r2SCAN run on LaCoNiIr3 (P-6m2), (10-10) surface finished: surface energy = 2.07 J/m²
r2SCAN run on cubic Nb-Be-Sn compound Nb6BeSn (Pm-3), (201) surface plane finished: surface energy = 1.95 J/m²
r2SCAN run on Sc2NiCu (Amm2), (111) surface, no spin finished: surface energy = 1.42 J/m²
r2SCAN run on CsCl-type VRu, (210) surface plane finished: surface energy = 2.77 J/m²
r2SCAN run on trigonal ordered Na0.5Li1.5S (P-3m1), (01-12) surface plane finished: surface energy = 0.41 J/m²
r2SCAN run on orthorhombic Y-Co-Ru compound YCoRu (Imma), (001) surface plane finished: surface energy = 1.92 J/m²
r2SCAN run on LiSiON (Pca21), (010) surface finished: surface energy = 0.74 J/m²
r2SCAN run on YCuTe2 (P3m1), (11-20) surface finished: surface energy = 0.53 J/m²
r2SCAN run on PtZnSi (F-43m), (210) surface finished: surface energy = 1.17 J/m²
r2SCAN+rVV10 run on MgHg7Te8 (F-43m), (100) surface finished: surface energy = 0.23 J/m²
r2SCAN run on orthorhombic SrBeSi5 (strontium beryllium silicide) (Cmc21), (110) surface plane finished: surface energy = 1.03 J/m²
r2SCAN run on hexagonal Zr6Pb3C2O (P63/mcm), (0001) surface plane finished: surface energy = 1.41 J/m²